Simulation summary

bare Ru(0001), reaction OctSH → C8H17S* + H* (by C-H scission; OctSH = 1-octanethiol), 1.57 nm² cell / r2SCAN+rVV10 (remark: not checked against measurements) / energy of the adsorbed products relative to the separated reactants, with surface annealing -2.89 eV
H-covered Ge(110) with one adatom bound to each topmost Ge, etch step (*Ge)(*GeH)2GeH + H2O(g) → (*Ge)(*GeH)2Ge(OH) + H2(g) (H2O replacing H), A_cell = 1.36 nm² / transition-state theory on RPBE//r2SCAN+rVV10 (remark: r2SCAN+rVV10 missed its lab check on barriers) / decadic logarithm of the barrier-crossing frequency per vacant site in s⁻¹ from the gas at 1 Torr and 25 °C -29.1 / decadic logarithm of the barrier-crossing frequency per vacant site in s⁻¹ from the gas at 1 Torr and 250 °C -15.5 / decadic logarithm of the barrier-crossing frequency per vacant site in s⁻¹ from the gas at 1 Torr and 600 °C -8.1
aqueous conversion of [HfF(H2O)7]³⁺ (dodecahedral, singlet) to [HfF(H2O)6]³⁺ (pentagonal bipyramidal, singlet), stoichiometry completed with H₂O(l) / r2SCAN-D4/SMD//B3LYP-D4 with no outer waters (remark: not checked against measurements) / standard Gibbs energy difference (products − reactants) at 25 °C 16.5 kJ/mol
slab model of the orthorhombic Pca21 HfO₂ (001) surface (free-standing, 6 cation layers), polar c axis, 1 O replaced by NH per 26 Å² cell on each surface, faces labeled by the as-cut polarization / r2SCAN+rVV10 (remark: not checked against measurements; the film left that phase as it relaxed, and what it became depends on the search) / average bond length in cation layer 1 from the positive polar surface 2.073 angstrom / average bond length in cation layer 2 from the positive polar surface 2.116 angstrom / average bond length in cation layer 3 from the positive polar surface 2.120 angstrom / average bond length in cation layer 4 from the positive polar surface 2.120 angstrom / average bond length in cation layer 5 from the positive polar surface 2.116 angstrom / average bond length in cation layer 6 from the positive polar surface 2.073 angstrom